Calculated properties

formula; symmetry; case; method; remark; result
Ta3Fe; Cmcm; -; WC; -; calculated band gap 0.00 eV
Mg3ZnS4; P-43m; -; HSE06; -; median energy of the optical transitions 8.220 eV
TiGaRuIr; R-3m; superlattice with a 2 + 2 repeat; r2SCAN; -; volume 14.1 Å³/atom
BaPtGaSn2; I4mm; -; OFR2; doubtful: it includes the strain energy of another functional's geometry; formation energy -0.73 eV/atom